First-principles data

[r2SCAN meta-GGA] monoclinic aluminum niobate in C2/m, iridium substituting for niobium, 16.7% Ir: net spin moment of the cell = 2 μB
[r2SCAN meta-GGA] CdCrF6 in R-3, neutral Cr-on-Cd antisite, 32-atom cell: net spin moment of the cell = 12 μB, largest spin moment on one atom = 2.586 μB
[r²SCAN+D3(BJ)] orthorhombic beryllium silicon nitride, sodium substituting for silicon, 1 in 8: net spin moment of the cell = 3 μB, largest spin moment on one atom = 0.522 μB
[AM05] 3R-copper indium oxide, niobium substituting for indium, 14.3% Nb (remark: doubtful: the moment doesn't fit the electron count, so bands are partly filled on this k-mesh): net spin moment of the cell = 0.889 μB, largest spin moment on one atom = 0.656 μB